Computed values

Task: estimate the DD-r²SCAN result for the C_N-C_N associate in disilicon dinitride oxide (Si₂N₂O) [Cmc2₁] (most favourable atomic arrangement for each defect charge) (remark: not checked against measurements).
Answer: V_rel (q = 0) 9.4 Å³

Task: estimate the r2SCAN result for the point defect Iᵢ in aluminum (Al) [Fm-3m] (I on the Al site with the host atom pushed off it, p(I2) = 1 bar, assuming no compound formation) (remark: not checked against measurements; the small cell strains the interstitial, raising its energy).
Answer: log₁₀ c_eq (dissolved I atoms per host atom, T = 100 °C) -92.3, log₁₀ c_eq (dissolved I atoms per host atom, T = 400 °C) -52.6 and log₁₀ c_eq (dissolved I atoms per host atom, T = 800 °C) -34.2

Q: What does r2SCAN give for an O atom (bonded to 3 In and 1 Ga at 2.01 to 2.22 Å) in amorphous indium gallium oxide with an atomic In:Ga ratio of 2:1 (defect-free quenched configuration #8) (remark: such values missed their lab check; a learned potential made the glass)?
A: The electric quadrupole coupling constant C_Q of the O-17 nucleus is -2.06 MHz and the EFG asymmetry parameter η is 0.60.

Task: estimate the rev-vdW-DF2 result for the band of the O-H stretch of weakly hydrogen-bonded OH bonded to Al and Si (one mode per cell) at the reacting site after the step O-SiMe3* + AlMe2(OiPr) → O-AlMe(OiPr)* + SiMe4 (earlier: SiMe3(NMe2) binds at O-H and loses NMe2 as HNMe2) on OH-terminated α-cristobalite SiO₂(101) with 4.9 single Si-OH groups per nm² (cell covering 1.6 square nanometres) (remark: such values missed their lab check in r2SCAN+rVV10; the product may have lower forms).
Answer: band position (harmonic approximation) 3440 1/cm

Q: What does HSE06 on r²SCAN geometries give for an H atom (neighbours In at 1.93 Å (which has 5 O), In at 2.05 Å (4 O); nearest O at 2.56 and 2.58 Å) at an O vacancy with one H 2.2 Å away (charge 0; as H on metal; the missing O was bonded to 2 In and 1 Ga; the metals nearest to the vacant site are Ga at 1.7 Å, In at 2.0 Å, In at 2.4 Å, Ga at 3.4 Å and Zn at 3.5 Å) in In-Ga-Zn oxide (amorphous, 3:1:2 metal atomic ratio) (remark: not checked against measurements; a learned potential made the glass; this form is never the stable one in HSE06)?
A: The isotropic ¹H HFCC is 108 MHz, the ¹H hyperfine coupling tensor principal component (smallest in magnitude) is 103 MHz, the ¹H hyperfine interaction along the principal axis of second-strongest coupling is 104 MHz and the ¹H hyperfine interaction along the principal axis of strongest coupling is 117 MHz.

Q: What does PBEsol on r²SCAN geometries give for an W atom inserted into amorphous Ga₂O₃ (E_F = (E_VBM + E_CBM)/2) (remark: not checked against measurements; a learned potential made the glass; a higher charge may be more stable; charge or spin leaves the guest in some cells; an electronic state is unsure)?
A: The lowest-energy charge state is 5 e.

Task: estimate the PBEsol on r²SCAN geometries result for Znᵢ diffusion in niobium carbide (NbC) [Fm-3m] (remark: not checked against measurements; the ideal crystal is unstable in this method).
Answer: E_m (3D) 2.26 eV and transition-state solution energy of Zn, highest saddle, vs. elemental bulk Zn 9.35 eV

Task: estimate the transition-state theory with Eckart tunneling on ωB97M-V//ωB97X-D3(BJ) result for the gas-phase reaction Hf(MeCp)2(CH3)2 + cyclo[OSiH2OSiH2OSiH2] → Hf(OSiH2OSiH2OSiH2(cyclo[C(CH3)CHCHCHCH]))(MeCp)(CH3)2 (second reactant: a molecular model of a siloxane ring of three Si; surface modeled: silica) (remark: not checked against measurements; another of the model's groups binds in the highest saddle, which may lie too low).
Answer: high-pressure-limit log₁₀(reaction efficiency per collision) at 100 °C -32.6, high-pressure-limit log₁₀(reaction efficiency per collision) at 200 °C -27.1, high-pressure-limit log₁₀(reaction efficiency per collision) at 300 °C -23.5 and high-pressure-limit log₁₀(reaction efficiency per collision) at 400 °C -21.0

Q: What does HSE06 + one-dimensional multiphonon theory give for the Ge_Si-S_C associate in 4H-silicon carbide [P6₃mc] (at h-C and h-Si lattice sites, total magnetization 0 μB for q = +2 and 1 μB for q = +1) (remark: the pair isn't bound at some charges; from an extrapolated curve; near or past the s-wave limit, so it only shows fast capture; such values missed their lab check badly, and real capture can be far faster)?
A: The direct MPE electron capture cross section at 300 K (initial charge +2) is 1.7e-13 cm², the direct MPE electron capture cross section at 150 K (initial charge +2) is 3e-13 cm², the direct MPE electron capture cross section at 450 K (initial charge +2) is 1.3e-13 cm², the direct multiphonon electron capture coefficient at 300 K for the defect in charge state +2 is 3.3e-06 cm³/s and the E_a of the electron capture cross section around 300 K, defect initially in charge state +2 is -0.02 eV.

Task: estimate the B3LYP-D4/C-PCM with no outer waters result for Hf(C₆H₅O₃)(OH)(H₂O)₄²⁺ (aq) (pentagonal bipyramidal, singlet, ligand bound by 1 carbonyl O and 1 phenolic O; ligand, in any protonation state: maltolate).
Answer: computed Hf–O(phenol) bond length 2.109 Å, d(Hf–O, ligand carbonyl) 2.183 Å, length of the Hf–O(H) bond 1.928 Å, shortest Hf–OH2 bond length 2.250 Å and greatest hafnium–oxygen bond length to an aqua ligand 2.301 Å

Q: What does rev-vdW-DF2 give for HCOO on Ru(0001) precovered with C6H10 (2,3-dimethylbutadiene) at 1.3 per nm² (1.59 nm² cell, dmbd: 2,3-dimethylbutadiene)?
A: The minimum adsorbate–surface O–Ru distance is 2.13 Å, the longest O–C bond in the adsorbed species is 1.27 Å and the intra-adsorbate C–H bond length is 1.11 Å.

Task: estimate the rev-vdW-DF2 result for the reaction CN* → C* + N* on Al/Cu-terminated θ-CuAl2(101) (remark: this method missed its lab check; the saddle has no imaginary mode on a rigid slab; the surface itself rearranges).
Answer: energy barrier for the surface reaction from the adsorbed initial state 1.48 eV

Task: estimate the LAK on r²SCAN geometries result for an In atom (with a share of the trapped electrons; neighbours O at 2.05, 2.15, 2.39 and 2.60 Å; nearest metal Zn at 2.55 Å; 3.89 Å from the defect) at an O vacancy holding one H (charge -1; as H on metal; the missing O was bonded to 3 In and 1 Zn; nearest metals In at 2.0 Å, Zn at 2.4 Å, In at 2.4 Å, In at 2.5 Å and Zn at 2.9 Å) in amorphous In-Ga-Zn oxide (In:Ga:Zn = 2:1:3) (remark: such values missed their lab check, which had only other elements; a learned potential made the glass; metals trap two of the electrons, and in HSE06 such forms are almost never as stable as charge +1; includes a lasting rearrangement of the glass; the sign means little, as η is near 1).
Answer: C_Q(¹¹⁵In) -439 MHz and EFG asymmetry parameter η 0.92

Q: What does PBEsol on r²SCAN geometries give for Au on N's site in VN [P-6m2] (rich limits set by the pure elements or spontaneous vacancies, ignoring other compounds) (remark: not checked against measurements)?
A: The Au impurity formation energy in the V-rich limit, referenced to bulk Au is 9.12 eV and the Au impurity formation energy in the N-rich limit, referenced to bulk Au is 11.88 eV.

Q: What does r²SCAN+rVV10 give for zinc blende GaN co-doped with 12.5% Li and 25% Si on the cation sites (fully relaxed, single Ga₃₀Si₁₂Li₆N₄₈ SQS)?
A: The mean net Bader charge of Ga is 1.65 e, the mean net Bader charge of Li is 0.87 e, the mean net Bader charge of Si is 3.15 e and the mean net Bader charge of N is -1.93 e.

Task: estimate the HSE06 result for the Ge_Ga-Mn_Ga associate in gallium nitride (GaN) (most favourable atomic arrangement for each defect charge) (remark: the pair may not be bound; it may have changed its form; not checked against measurements).
Answer: thermodynamic transition level ε(+2/+1) relative to the valence band maximum under -2% biaxial strain in the (001) plane 0.348 eV

Task: estimate the r2SCAN result for Be on Al's site at the Al core of the 90° Shockley partial in AlAs [F-43m] (Burgers vector 1/6⟨112⟩, line along ⟨110⟩, glide plane (111), core structure: glide set, with the double-period reconstruction, one defect per 16.1 Å of line) (remark: this method missed its lab check in Si; includes the potential of a charged line, which depends on the cell).
Answer: defect–dislocation binding energy at E_F = E_V + 0.78 eV, positive for attraction 0.95 eV and defect–dislocation binding energy at E_F = E_V + 1.29 eV, positive for attraction -0.07 eV

Task: estimate the PBEsol on r²SCAN+rVV10 geometries result for a shorted capacitor of wurtzite AlN (0001) between Ru(0001) electrodes (8 cation planes thick, hcp Ru strained to fit the film, abrupt single-domain model, with 1/3 N added for each outermost cation at its top interface, polarized away from the top interface) (remark: not checked against measurements; includes any change in the interface's reconstruction).
Answer: energy relative to the stoichiometric interface (N₂ reference at 0 K, uncorrected) 0.51 eV per N added

Task: estimate the r2SCAN result for tetragonal (P42/nmc) Hf0.5Zr0.5O2 with Al on 6.25% of the cation sites and H on 3.12% of the anion sites (stress-free, one quasi-random Hf15Zr15Al2O62H2 cell) (remark: not checked against measurements; the tetragonal cell is distorted, and is tetragonal only on average).
Answer: theoretical bandgap (counting any defect levels) 4.50 eV

Q: What does HSE06 give for Si on Hf's site next to Si on Hf's site in HfSiO4 [I41/amd] (in its lowest form at each charge) (remark: not checked against measurements)?
A: The formation energy change ΔE_form of the defect in charge state 0 for a -1.5% hydrostatic change in cell volume is -253 meV, the formation energy change ΔE_form of the defect in charge state 0 for a +1.5% hydrostatic change in cell volume is 181 meV, the ΔE_form (+2% biaxial strain, (001) plane, q = 0) is -122 meV, the change in defect formation energy at -1% strain under uniaxial stress along [100] for charge state 0, most favorable orientation is -249 meV and the change in defect formation energy at +1% strain under uniaxial stress along [100] for charge state 0, most favorable orientation is -163 meV.

Task: estimate the detailed balance with unit sticking on optB88-vdW//rev-vdW-DF2 result for Hhfac adsorbed on Ir(100) (Hhfac: hexafluoroacetylacetone (enol)) (remark: the same calculation in rev-vdW-DF2 missed its lab check on binding energies).
Answer: log10(k_des/s⁻¹) at 200 °C -6.0, log10(k_des/s⁻¹) at 300 °C -1.5 and log10(k_des/s⁻¹) at 400 °C 1.6

Task: estimate the r²SCAN+rVV10 result for planar-constrained hexagonal h-AlN doped with Hf on 6.25% of cation sites and charge-balanced by 2.08% cation vacancies (+2% biaxial strain relative to the wurtzite phase's (0001) plane, one Al₄₄Hf₃N₄₈ SQS cell) (remark: not checked against measurements).
Answer: cell parameter a 3.201 Å and unit-cell parameter c 4.372 Å

Task: estimate the PBEsol on rescaled r²SCAN geometries result for a freestanding 1.17 nm (101) film of ditantalum silicide (Ta₂Si) [I4/mcm] (18-atomic-layer slab, Ta-terminated on both sides, unrelaxed spacing of 0.34 Å to the subsurface Si layer) (remark: this method missed its lab check on elements' work functions).
Answer: electron work function 4.09 eV

Q: What does RPBE//r²SCAN+rVV10 give for the reaction Ga* + 3 F* + Zn(C2H5)2(g) → GaF2(C2H5)(g) + ZnF(C2H5)(g) at the added Ga atom (originally bonded to 6 F) on GaF₃(01-12) with one added GaF₃ unit (simulation cell with a 2.01 nm² cross-section parallel to the surface) (remark: r2SCAN+rVV10 missed its lab check on which materials etch)?
A: The energy change of the overall reaction per etched atom is 0.22 eV.

Q: What does ωB97X-D3(BJ) give for the gas-phase protolysis Rh(EtCp)(CO)2 + HBr → RhBr(CO)₂ + EtCpH (EtCpH: 1-ethylcyclopentadiene)?
A: The reacting Rh-C bond length in reactant 1 is 2.22 Å, the Mayer bond order in reactant 1 of the Rh–C bond involved in the reaction is 1.67, the Hirshfeld atomic charge on rhodium in reactant 1 is 0.21 e, the length of the hydrogen–bromine bond that reacts in the second reactant is 1.42 Å and the Mayer bond index for the H-Br bond that reacts in the second reactant is 0.99.

Q: What does HSE06 ΔSCF on r²SCAN+rVV10 geometries give for a Si atom (bonded to 3 H and N; one of 2 alike) of intact adsorbed trisilylamine on bare monoclinic HfO2(001) (coverage 0.95 per nm²) (remark: not checked against measurements; the surface is metastable, as it has a lower form; at best metastable, as a reacted form is lower; a bond of the surface opens)?
A: The Si 2p3/2 core-level shift with respect to gaseous SiH₃(NSi₂H₆) (its Si bound to 3 H and N) is -0.52 eV.

Task: estimate the RPBE result for diffusion of the pair of substitutional Ta and a vacancy on Si sites along the (112)[1-10] symmetric tilt grain boundary in C11b WSi2 (remark: not checked against measurements).
Answer: energy of the defect at the boundary minus that of the same defect in bulk WSi₂ -2.56 eV

Q: What does DD-PBE0 on HSE06 geometries give for La on Hf's site next to Ta on Hf's site in HfZrO4 [Pc] (polar orthorhombic phase, Hf and Zr in alternate (001) planes, charge -1, spin 1/2, about C1 symmetry, nucleus: Ta with 7 O at 1.97 to 2.32 Å, part of the defect and with the most spin) (remark: transition-metal guests' couplings missed their lab check; much of the isotropic part may be the PAW potential's error; the PAW potential made test molecules' isotropic parts too large; the orbital term is left out, and may be large; the isotropic part lacks core polarization)?
A: The A_iso(¹⁸¹Ta) is -497 MHz.

Q: What does rev-vdW-DF2 give for the reaction HI* + F* → HF* + I* on Mo(110) precovered with 10.7 F per nm² (1.12 nm² cell) (remark: the layer has a lower arrangement that the search missed)?
A: The breaking I-H bond distance at the TS is 1.72 Å, the hydrogen-fluorine distance in the activated complex (bond being formed) is 1.43 Å, the ν‡ (magnitude of the imaginary frequency, fixed slab) is 187 1/cm, the net Bader charge of the adsorbate at the transition state is -0.47 e and the ZPE correction to the forward barrier is -0.04 eV.

Q: What does harmonic transition-state theory on rev-vdW-DF2 give for the reaction Hf(N(CH3)2)(NH3)(Cp)* → Hf(HN(CH3)2)(NH2)(Cp)* on Hf/N-terminated HfN(100) (remark: this method missed its lab check on barriers; only an estimate, as no saddle converged)?
A: The log10 k_fwd (s⁻¹) at 200 °C is 0.9, the log10 k_fwd (s⁻¹) at 300 °C is 3.1, the log10 k_fwd (s⁻¹) at 400 °C is 4.7 and the log10(k_rev/s⁻¹) at 300 °C is 2.0.

Q: What does rev-vdW-DF2 give for the band of the Si-N stretch of NH2 bonded to Hf and Si (one mode per cell) at the reacting site before the step N-Hf(NH2)(NEtMe)2* + NH3 → N-Hf(NH2)2(NEtMe)* + HNEtMe (earlier: Hf(NEtMe)4 binds at N-H and loses NEtMe as HNEtMe, then NH3 replaces the grafted group's NEtMe with NH2, releasing HNEtMe) on β-Si₃N₄(0001) covered with NH₂ (6.0 nm⁻²) and NH (6.0 nm⁻²) (cell covering 1.5 square nanometres) (remark: such values missed their lab check in r2SCAN+rVV10)?
A: The band position (harmonic approximation) is 771 1/cm.

Task: estimate the r²SCAN ΔSCF result for an In atom (with a share of the trapped electrons; neighbours O at 2.22, 2.26 and 2.29 Å; H at 2.09 Å; nearest metal Zn at 2.74 Å; 2.09 Å from the defect) at an O vacancy holding one H (charge -1; as H on metal; the missing O was bonded to 1 In, 1 Ga and 1 Zn; nearest metals Ga at 1.7 Å, In at 2.2 Å, Zn at 2.4 Å, Zn at 3.1 Å and Zn at 3.2 Å) in In-Ga-Zn oxide (amorphous, 1:1:2 metal atomic ratio) (remark: not checked against measurements; a learned potential made the glass; it may ionize in a larger cell; metals trap two of the electrons, and in HSE06 such forms are almost never as stable as charge +1; without the cell's charged background, about 0.2 eV higher per unit of positive charge).
Answer: In 3d core-level binding energy shift relative to the In average in the defect-free film -0.51 eV